First-principles data

1. KCuSiTe3 [No. 198]: r2SCAN+rVV10 formation energy -0.32 eV per atom
2. FeNiAs6 [No. 201]: r²SCAN formation energy -0.21 eV per atom
3. AlV6S12 [No. 44]: r²SCAN formation energy -1.16 eV per atom
4. LiHf4TiCo5Sb4Te2 [No. 156]: r²SCAN formation energy -0.70 eV per atom
5. Mg9Ni8O18 [P321]: r2SCAN+U formation energy -2.11 eV per atom
6. MgAl2Si2 [P-3m1]: r2SCAN+rVV10 formation energy -0.02 eV per atom
7. SmNiGe3 [No. 65]: r²SCAN formation energy -0.63 eV per atom
8. LaCuC2 [Amm2]: GGA-PBEsol formation energy 0.00 eV per atom
9. CaLa2Th(BO3)4 [No. 2]: r²SCAN formation energy -3.30 eV per atom
10. Cs2Cd2Te3 [No. 15]: r²SCAN formation energy -0.93 eV per atom
11. HfFe3 [P63/mmc]: r²SCAN formation energy -0.15 eV per atom
12. Si11As4 [F-43m]: r²SCAN formation energy -0.03 eV per atom
13. Na3Li2SrNbNiAs4 [No. 6]: r2SCAN+rVV10 formation energy -0.66 eV per atom
14. actinium nitride (AcN) [No. 225]: r²SCAN formation energy -1.29 eV per atom
15. CaMgN [No. 166]: r²SCAN formation energy -0.75 eV per atom
16. LiInSb2 [Pca21]: r2SCAN+rVV10 formation energy -0.24 eV per atom